Computed values

| compound | theory | remark | log10 of the forward rate constant in s⁻¹ (200 °C, per site at unit coverages) | log10 of the forward rate constant in s⁻¹ (300 °C, per site at unit coverages) | log10 of the forward rate constant in s⁻¹ (400 °C, per site at unit coverages) | log10 of the backward rate constant in s⁻¹ (300 °C, per site at unit coverages) |
|---|---|---|---|---|---|---|
| the reaction cyclo[CCCH2CH2CCHCH2CH]* + O* → cyclo[CCCH2CH2CCCH2CH]* + OH* on Ir(111) | harmonic transition-state theory on r2SCAN+rVV10//rev-vdW-DF2 | the same calculation in rev-vdW-DF2 missed its lab check on barriers | -1.4 | 1.3 | 3.1 | 1.9 |